DFT results

DFT-r2SCAN predicts that Hf0.5Zr0.5O2:(La,Ta) in the polar Pca2₁ phase, on 3.12% and 3.12% of cation sites respectively (stress-free, Hf15Zr15LaTaO64 SQS supercell, one configuration) (remark: not checked against measurements) has an arithmetic mean of the Voigt and Reuss bulk moduli of 203 GPa and a Hill shear modulus, GH of 107 GPa.